{"formula": "gaseous SiH2(NHtBu)", "case": "name: (tert-butylamido)dihydridosilicon", "xc": "ωB97M-V//ωB97X-D3(BJ)", "weight of Si-centered 3p orbitals in the vertical-ionization hole orbital [%]": 53, "weight of N-centered 2p orbitals in the vertical-ionization hole orbital [%]": 21, "weight of Si-centered 3s orbitals in the vertical-ionization hole orbital [%]": 12, "weight of H-centered 1s orbitals in the vertical-ionization hole orbital [%]": 9, "rms radius of the hole orbital for vertical ionization [Å]": 1.8}
{"formula": "gaseous SiMe2(NCO)", "case": "name: (isocyanato)dimethylsilicon", "xc": "ωB97M-V//ωB97X-D3(BJ)", "weight of Si-centered 3p orbitals in the vertical-ionization hole orbital [%]": 56, "weight of Si-centered 3s orbitals in the vertical-ionization hole orbital [%]": 14, "weight of C-centered 2p orbitals in the vertical-ionization hole orbital [%]": 10, "weight of H-centered 1s orbitals in the vertical-ionization hole orbital [%]": 7, "weight of N-centered 2p orbitals in the vertical-ionization hole orbital [%]": 5, "rms radius of the hole orbital for vertical ionization [Å]": 1.9}
{"formula": "gaseous SiMe2(NHMe)", "case": "name: dimethyl(methylamido)silicon", "xc": "ωB97M-V//ωB97X-D3(BJ)", "weight of Si-centered 3p orbitals in the vertical-ionization hole orbital [%]": 49, "weight of N-centered 2p orbitals in the vertical-ionization hole orbital [%]": 16, "weight of Si-centered 3s orbitals in the vertical-ionization hole orbital [%]": 14, "weight of H-centered 1s orbitals in the vertical-ionization hole orbital [%]": 8, "weight of C-centered 2p orbitals in the vertical-ionization hole orbital [%]": 6, "fraction of the orbital vacated by vertical ionization not spanned by the occupied free-atom shells [%]": 5}
{"formula": "gaseous GaMe2(SiMe3)", "case": "name: dimethyl(trimethylsilyl)gallium", "xc": "ωB97M-V//ωB97X-D3(BJ)", "weight of Si-centered 3p orbitals in the vertical-ionization hole orbital [%]": 32, "weight of C-centered 2p orbitals in the vertical-ionization hole orbital [%]": 29, "weight of Ga-centered 4p orbitals in the vertical-ionization hole orbital [%]": 18, "weight of H-centered 1s orbitals in the vertical-ionization hole orbital [%]": 9, "fraction of the orbital vacated by vertical ionization not spanned by the occupied free-atom shells [%]": 4, "rms radius of the hole orbital for vertical ionization [Å]": 2.2}
{"formula": "gaseous Si(NCO)", "case": "name: (isocyanato)silicon", "xc": "ωB97M-V//ωB97X-D3(BJ)", "weight of Si-centered 3p orbitals in the vertical-ionization hole orbital [%]": 85, "weight of C-centered 2p orbitals in the vertical-ionization hole orbital [%]": 6, "weight of O-centered 2p orbitals in the vertical-ionization hole orbital [%]": 5, "rms radius of the hole orbital for vertical ionization [Å]": 1.9}
{"formula": "gaseous Mg(SiH3)2", "case": "name: bis(silyl)magnesium", "xc": "ωB97M-V//ωB97X-D3(BJ)", "weight of Si-centered 3p orbitals in the vertical-ionization hole orbital [%]": 74, "weight of Si-centered 3s orbitals in the vertical-ionization hole orbital [%]": 10, "weight of H-centered 1s orbitals in the vertical-ionization hole orbital [%]": 7, "fraction of the orbital vacated by vertical ionization not spanned by the occupied free-atom shells [%]": 8, "rms radius of the hole orbital for vertical ionization [Å]": 2.5}
{"formula": "gaseous SiMe(vinyl)", "case": "name: methyl(vinyl)silicon", "xc": "ωB97M-V//ωB97X-D3(BJ)", "weight of Si-centered 3p orbitals in the vertical-ionization hole orbital [%]": 49, "weight of Si-centered 3s orbitals in the vertical-ionization hole orbital [%]": 25, "weight of C-centered 2p orbitals in the vertical-ionization hole orbital [%]": 13, "weight of H-centered 1s orbitals in the vertical-ionization hole orbital [%]": 7, "rms radius of the hole orbital for vertical ionization [Å]": 1.7}
{"formula": "gaseous Si(NH2)3", "case": "name: triamidosilicon", "xc": "ωB97M-V//ωB97X-D3(BJ)", "weight of Si-centered 3p orbitals in the vertical-ionization hole orbital [%]": 34, "weight of N-centered 2p orbitals in the vertical-ionization hole orbital [%]": 33, "weight of Si-centered 3s orbitals in the vertical-ionization hole orbital [%]": 21, "fraction of the orbital vacated by vertical ionization not spanned by the occupied free-atom shells [%]": 6, "rms radius of the hole orbital for vertical ionization [Å]": 1.8}
{"formula": "gaseous c-Si5H10", "case": "name: cyclopentasilane", "xc": "ωB97M-V//ωB97X-D3(BJ)", "weight of Si-centered 3p orbitals in the vertical-ionization hole orbital [%]": 86, "weight of H-centered 1s orbitals in the vertical-ionization hole orbital [%]": 8, "fraction of the orbital vacated by vertical ionization not spanned by the occupied free-atom shells [%]": 5, "rms radius of the hole orbital for vertical ionization [Å]": 2.3}
{"formula": "gaseous SiH(NsBu2)", "case": "name: (di-sec-butylamido)hydridosilicon", "xc": "ωB97M-V//ωB97X-D3(BJ)", "weight of Si-centered 3p orbitals in the vertical-ionization hole orbital [%]": 52, "weight of Si-centered 3s orbitals in the vertical-ionization hole orbital [%]": 27, "weight of H-centered 1s orbitals in the vertical-ionization hole orbital [%]": 14, "rms radius of the hole orbital for vertical ionization [Å]": 1.7}
{"formula": "gaseous SiHCl2", "case": "name: dichlorosilyl radical", "xc": "ωB97M-V//ωB97X-D3(BJ)", "weight of Si-centered 3p orbitals in the vertical-ionization hole orbital [%]": 45, "weight of Cl-centered 3p orbitals in the vertical-ionization hole orbital [%]": 26, "weight of Si-centered 3s orbitals in the vertical-ionization hole orbital [%]": 18, "weight of H-centered 1s orbitals in the vertical-ionization hole orbital [%]": 7, "fraction of the orbital vacated by vertical ionization not spanned by the occupied free-atom shells [%]": 4, "rms radius of the hole orbital for vertical ionization [Å]": 1.8}
{"formula": "gaseous Si(CF3)F2", "case": "name: difluoro(trifluoromethyl)silicon", "xc": "ωB97M-V//ωB97X-D3(BJ)", "weight of Si-centered 3p orbitals in the vertical-ionization hole orbital [%]": 40, "weight of Si-centered 3s orbitals in the vertical-ionization hole orbital [%]": 25, "weight of F-centered 2p orbitals in the vertical-ionization hole orbital [%]": 20, "weight of C-centered 2p orbitals in the vertical-ionization hole orbital [%]": 5, "fraction of the orbital vacated by vertical ionization not spanned by the occupied free-atom shells [%]": 7, "rms radius of the hole orbital for vertical ionization [Å]": 1.6}
{"formula": "gaseous Si2H4", "case": "name: disilene", "xc": "ωB97M-V//ωB97X-D3(BJ)", "weight of Si-centered 3p orbitals in the vertical-ionization hole orbital [%]": 95, "fraction of the orbital vacated by vertical ionization not spanned by the occupied free-atom shells [%]": 5, "rms radius of the hole orbital for vertical ionization [Å]": 1.8}
{"formula": "gaseous SiPhCl2", "case": "name: dichloro(phenyl)silicon", "xc": "ωB97M-V//ωB97X-D3(BJ)", "weight of Si-centered 3p orbitals in the vertical-ionization hole orbital [%]": 40, "weight of Cl-centered 3p orbitals in the vertical-ionization hole orbital [%]": 20, "weight of Si-centered 3s orbitals in the vertical-ionization hole orbital [%]": 18, "weight of C-centered 2p orbitals in the vertical-ionization hole orbital [%]": 16, "rms radius of the hole orbital for vertical ionization [Å]": 2.1}
{"formula": "gaseous SiH(vinyl)", "case": "name: hydrido(vinyl)silicon", "xc": "ωB97M-V//ωB97X-D3(BJ)", "weight of Si-centered 3p orbitals in the vertical-ionization hole orbital [%]": 54, "weight of Si-centered 3s orbitals in the vertical-ionization hole orbital [%]": 25, "weight of H-centered 1s orbitals in the vertical-ionization hole orbital [%]": 11, "weight of C-centered 2p orbitals in the vertical-ionization hole orbital [%]": 6, "rms radius of the hole orbital for vertical ionization [Å]": 1.6}
{"formula": "gaseous Si(NHtBu)2", "case": "name: bis(tert-butylamido)silicon", "xc": "ωB97M-V//ωB97X-D3(BJ)", "weight of Si-centered 3p orbitals in the vertical-ionization hole orbital [%]": 39, "weight of Si-centered 3s orbitals in the vertical-ionization hole orbital [%]": 37, "weight of N-centered 2p orbitals in the vertical-ionization hole orbital [%]": 9, "weight of H-centered 1s orbitals in the vertical-ionization hole orbital [%]": 7, "rms radius of the hole orbital for vertical ionization [Å]": 1.7}
{"formula": "gaseous Si(NH2)(NMe2)2", "case": "name: amidobis(dimethylamido)silicon", "xc": "ωB97M-V//ωB97X-D3(BJ)", "weight of Si-centered 3p orbitals in the vertical-ionization hole orbital [%]": 34, "weight of N-centered 2p orbitals in the vertical-ionization hole orbital [%]": 31, "weight of Si-centered 3s orbitals in the vertical-ionization hole orbital [%]": 19, "weight of H-centered 1s orbitals in the vertical-ionization hole orbital [%]": 5, "fraction of the orbital vacated by vertical ionization not spanned by the occupied free-atom shells [%]": 5, "rms radius of the hole orbital for vertical ionization [Å]": 1.9}
{"formula": "gaseous SiMe2Ph", "case": "name: dimethyl(phenyl)silicon", "xc": "ωB97M-V//ωB97X-D3(BJ)", "weight of Si-centered 3p orbitals in the vertical-ionization hole orbital [%]": 60, "weight of C-centered 2p orbitals in the vertical-ionization hole orbital [%]": 19, "weight of Si-centered 3s orbitals in the vertical-ionization hole orbital [%]": 10, "weight of H-centered 1s orbitals in the vertical-ionization hole orbital [%]": 7, "rms radius of the hole orbital for vertical ionization [Å]": 2.1}
{"formula": "gaseous SiMe(OSiH3)", "case": "name: methyl(siloxo)silicon", "xc": "ωB97M-V//ωB97X-D3(BJ)", "weight of Si-centered 3p orbitals in the vertical-ionization hole orbital [%]": 38, "weight of Si-centered 3s orbitals in the vertical-ionization hole orbital [%]": 26, "weight of C-centered 2p orbitals in the vertical-ionization hole orbital [%]": 15, "weight of O-centered 2p orbitals in the vertical-ionization hole orbital [%]": 10, "rms radius of the hole orbital for vertical ionization [Å]": 1.7}
{"formula": "gaseous Ga(SiH3)3", "case": "name: tris(silyl)gallium", "xc": "ωB97M-V//ωB97X-D3(BJ)", "weight of Si-centered 3p orbitals in the vertical-ionization hole orbital [%]": 54, "weight of Ga-centered 4p orbitals in the vertical-ionization hole orbital [%]": 23, "weight of H-centered 1s orbitals in the vertical-ionization hole orbital [%]": 14, "fraction of the orbital vacated by vertical ionization not spanned by the occupied free-atom shells [%]": 5, "rms radius of the hole orbital for vertical ionization [Å]": 2.3}
{"formula": "gaseous Si(NMe2)2(OiPr)", "case": "name: bis(dimethylamido)(isopropoxo)silicon", "xc": "ωB97M-V//ωB97X-D3(BJ)", "weight of Si-centered 3p orbitals in the vertical-ionization hole orbital [%]": 37, "weight of Si-centered 3s orbitals in the vertical-ionization hole orbital [%]": 20, "weight of N-centered 2p orbitals in the vertical-ionization hole orbital [%]": 19, "weight of O-centered 2p orbitals in the vertical-ionization hole orbital [%]": 8, "weight of C-centered 2p orbitals in the vertical-ionization hole orbital [%]": 4, "weight of H-centered 1s orbitals in the vertical-ionization hole orbital [%]": 4}
{"formula": "gaseous SiMe2(OSiMe3)", "case": "name: dimethyl(trimethylsiloxo)silicon", "xc": "ωB97M-V//ωB97X-D3(BJ)", "weight of Si-centered 3p orbitals in the vertical-ionization hole orbital [%]": 54, "weight of Si-centered 3s orbitals in the vertical-ionization hole orbital [%]": 15, "weight of O-centered 2p orbitals in the vertical-ionization hole orbital [%]": 9, "weight of C-centered 2p orbitals in the vertical-ionization hole orbital [%]": 8, "weight of H-centered 1s orbitals in the vertical-ionization hole orbital [%]": 7, "fraction of the orbital vacated by vertical ionization not spanned by the occupied free-atom shells [%]": 4}
{"formula": "gaseous SiH2(OiPr)", "case": "name: dihydrido(isopropoxo)silicon", "xc": "ωB97M-V//ωB97X-D3(BJ)", "weight of Si-centered 3p orbitals in the vertical-ionization hole orbital [%]": 58, "weight of O-centered 2p orbitals in the vertical-ionization hole orbital [%]": 14, "weight of Si-centered 3s orbitals in the vertical-ionization hole orbital [%]": 13, "weight of H-centered 1s orbitals in the vertical-ionization hole orbital [%]": 9, "rms radius of the hole orbital for vertical ionization [Å]": 1.7}
{"formula": "gaseous SiF2(SH)", "case": "name: difluoro(sulfanyl)silicon", "xc": "ωB97M-V//ωB97X-D3(BJ)", "weight of Si-centered 3p orbitals in the vertical-ionization hole orbital [%]": 30, "weight of Si-centered 3s orbitals in the vertical-ionization hole orbital [%]": 29, "weight of S-centered 3p orbitals in the vertical-ionization hole orbital [%]": 23, "weight of F-centered 2p orbitals in the vertical-ionization hole orbital [%]": 12, "fraction of the orbital vacated by vertical ionization not spanned by the occupied free-atom shells [%]": 6, "rms radius of the hole orbital for vertical ionization [Å]": 1.8}